Computed values

According to optB88-vdW//r2SCAN+rVV10, the reaction Ru(EtCp)2 → RuC14H17* + H* (Ru(EtCp)2 = bis(ethylcyclopentadienyl)ruthenium) at a full inhibitor layer of aniline (bound by aniline → C6H6N* + H*; 1.4 per nm²), less one molecule per cell, on dried amorphous SiO2 with 1.4 × 10¹⁴ free OH/cm² and strained, exposed surface Si (A = 1.45 nm² per cell) (remark: not checked against measurements; one patch of a glass that a learned potential made; the slab has a lower form) has an adsorbed-product state energy with respect to the isolated reactants of -2.23 eV.
According to optB88-vdW//r2SCAN+rVV10, the reaction Si(OH)(OtBu)3 → Si(OH)(OtBu)2* + OtBu* (Si(OH)(OtBu)3 = tris(tert-butoxy)(hydroxy)silane) at a full inhibitor layer of (dimethylamino)trimethylsilane (bound by SiMe3(NMe2) → SiC5H14N* + ½ H2; 2.0 per nm²) on clean (110) surface of tungsten (A = 1.48 nm² per cell) (remark: not checked against measurements; from a constrained structure, not a true saddle; the inhibitors move aside, over an unknown barrier) has a transition-state energy relative to the separated reactants of 6.05 eV, an activation energy Ea referenced to the adsorbed state of 7.17 eV and a transition-state destabilization by the inhibitor (positive if raised), inhibited minus uninhibited surface at their respective best sites of 7.60 eV.
According to transition-state theory on r2SCAN+rVV10, tris(methylcyclopentadienyl)yttrium adsorbed on a full inhibitor layer of butanethiol (bound by BuSH + OH* → C4H9S* + H2O; 3.3 per nm²), less one molecule per cell, on amorphous HfO2 with 6.7 OH per nm² (1.19 nm² cell) (remark: not checked against measurements; one patch of a glass that a learned potential made; with estimated vibrations) has an Arrhenius parameter Ea of molecular desorption at 250 °C of 1.41 eV, a log₁₀ of the Arrhenius prefactor for desorption of the intact molecule, in s⁻¹, at 250 °C of 19.8, a log10 of the molecular desorption rate constant in s⁻¹ at 150 °C of 3.0, a log10 of the molecular desorption rate constant in s⁻¹ at 250 °C of 6.2 and a log10 of the molecular desorption rate constant in s⁻¹ at 350 °C of 8.4.
According to r2SCAN+rVV10, H2O adsorbed on a full inhibitor layer of 1-octanethiol (bound by OctSH → C8H17S* + ½ H2; 5.7 per nm²) on clean (0001) surface of ruthenium (A = 1.57 nm² per cell) has an adsorption-induced dipole moment per cell, positive if its positive end points away from the surface of -0.18 e Å, a ΔΦ of 0.20 eV, a ZPE correction to the adsorption energy of 0.07 eV and a harmonic adsorption entropy at 250 °C and 1 bar of -135 J/(mol K).
According to r2SCAN+rVV10, GeCl4 adsorbed on (110) face of silicon in which every outermost atom carries one hydrogen atom (A = 1.25 nm² per cell) (remark: not checked against measurements) has an adsorption energy of the intact molecule, negative when bound of -0.31 eV.
At the r2SCAN+rVV10 level, the reaction [C11H19O2]* + Ru(tmm)(CO)3 → [C11H19O2]Ru(tmm)(CO)2* + CO (Ru(tmm)(CO)3 = tricarbonyl(trimethylenemethane)ruthenium) at a full inhibitor layer of 2,2,6,6-tetramethyl-3,5-heptanedione (enol) (bound by Hthd → C11H19O2* + ½ H2; 1.7 per nm²), less one molecule per cell, on clean TiN(100) surface (A = 1.78 nm² per cell) (remark: not checked against measurements; a lower path may exist; a structure isn't fully relaxed; from a constrained structure, not a true saddle; its electronic state is in doubt) shows a transition-state energy relative to the separated reactants of 2.43 eV and an activation energy Ea referenced to the adsorbed state of 3.94 eV.
According to transition-state theory on optB88-vdW//r2SCAN+rVV10, (2,4-dimethylpentadienyl)(ethylcyclopentadienyl)ruthenium adsorbed on a full inhibitor layer of aniline (bound by aniline → C6H6N* + ½ H2; 5.4 per nm²) on clean (111) surface of copper (in-plane cell area 1.48 nm², pressure of the gas 10 Pa) (remark: not checked against measurements; with estimated vibrations) has a log₁₀ of the equilibrium fractional surface coverage of the undissociated molecule at 250 °C, reactions excluded of -9.5.
According to r2SCAN+rVV10, the reaction O-H* + Hf(NMe2)4 → O-Hf(NMe2)3* + HNMe2 (Hf(NMe2)4 = tetrakis(dimethylamido)hafnium) at a full inhibitor layer of (dimethylamino)trimethylsilane (bound by SiMe3(NMe2) + H* → SiC3H9* + C2H7N; 2.8 per nm²), less one molecule per cell, on OH-terminated wz-CoO(0001), 5.7 bridge-bonded OH per nm², a model for cobalt's native oxide (A = 1.40 nm² per cell) (remark: not checked against measurements) has a transition-state energy relative to the separated reactants of -0.65 eV, an activation energy Ea referenced to the adsorbed state of 0.13 eV, an adsorbed-product state energy with respect to the isolated reactants of -1.44 eV and a ΔEr for non-interacting reactants going to non-interacting products of -1.29 eV.
According to transition-state theory on rev-vdW-DF2//r2SCAN+rVV10, the reaction MoO2Cl2 → MoO2Cl* + Cl* at a full inhibitor layer of (dimethylamino)trimethylsilane (bound by SiMe3(NMe2) → SiC5H14N* + ½ H2; 2.0 per nm²) on clean (111) surface of rhodium (in-plane cell area 0.99 nm², pressure of the gas 10 Pa) (remark: not checked against measurements; its electronic state is in doubt; r2SCAN+rVV10's magnetism here may be an artefact; the product can fall back, so it assumes a further step that takes 1 s; with estimated vibrations) has a log10 of the site-normalised net rate (s⁻¹) at 250 °C, parallel reactions not considered of 2.4, a log10 of the site-normalised net rate (s⁻¹) at 400 °C, parallel reactions not considered of 2.9 and a log10 of the site-normalised net rate (s⁻¹) at 550 °C, parallel reactions not considered of 0.2.
At the transition-state theory on optB88-vdW//r2SCAN+rVV10 level, the reaction Mo(CO)6 → Mo(CO)5* + CO at a full inhibitor layer of octylphosphonic acid (bound by OctPO3H2 + NH2* → PC8H18O3* + NH3; 4.3 per nm²), less one molecule per cell, on amorphous Si3N4 with 4.3 NH2 and 4.3 NH per nm² (1.16 nm² cell, gas at 10 Pa) (remark: not checked against measurements; a structure isn't fully relaxed; from a constrained structure, not a true saddle; its edge-sharing tetrahedra may be unusually reactive; one patch of a glass that a learned potential made; the final products' energy is unknown; the reference layer relaxed to a lower form; the slab has a lower form; with estimated vibrations) shows a log10 of the site-normalised net rate (s⁻¹) at 150 °C, parallel reactions not considered of -65.2, a log10 of the site-normalised net rate (s⁻¹) at 250 °C, parallel reactions not considered of -52.8 and a log10 of the site-normalised net rate (s⁻¹) at 350 °C, parallel reactions not considered of -44.3.
At the rev-vdW-DF2//r2SCAN+rVV10 level, the reaction Mo(PhEt)2 → Mo(PhEt)* + PhEt (Mo(PhEt)2 = bis(ethylbenzene)molybdenum) on amorphous InGaZnO4 surface bearing 6.9 OH groups per nm² (A = 1.16 nm² per cell) (remark: r2SCAN+rVV10 missed its lab check on barriers; a lower path may exist; crowded by its periodic images; one patch of a glass that a learned potential made; the slab has a lower form) shows a transition-state energy relative to the separated reactants of 0.27 eV.
At the transition-state theory on r2SCAN+rVV10 level, H2 adsorbed on a full inhibitor layer of trimethoxy(propyl)silane (bound by Si(nPr)(OMe)3 + H* → SiC5H13O2* + CH4O; 2.0 per nm²) on amorphous WO3 with 4.1 OH per nm² (a model of tungsten's native oxide) (1.46 nm² cell) (remark: this method missed its lab check on layers' densities and losses; one patch of a glass that a learned potential made) shows a log₁₀ of the Arrhenius prefactor for desorption of the intact molecule, in s⁻¹, at 250 °C of 12.6, a log10 of the molecular desorption rate constant in s⁻¹ at 250 °C of 12.9, a log10 of the molecular desorption rate constant in s⁻¹ at 350 °C of 12.8 and a log10 of the molecular desorption rate constant in s⁻¹ at 450 °C of 12.8.